{"formula": "amorphous InGaZnO4", "case": "H atom (neighbours Ga at 1.57 Å (which has 3 O); nearest O at 2.62 and 2.77 Å) at an O vacancy holding one H (charge +1; as H on metal; the missing O was bonded to 1 In, 1 Ga and 2 Zn; nearest metals Ga at 1.9 Å, In at 2.3 Å, Zn at 2.6 Å, Zn at 3.1 Å and In at 3.6 Å)", "xc": "HSE06 on r2SCAN geometries", "remark": "such values missed their lab check, which had only other elements; a learned potential made the glass; includes a lasting rearrangement of the glass", "²H quadrupole coupling constant C_Q [MHz]": 0.074, "electric field gradient asymmetry parameter": 0.13}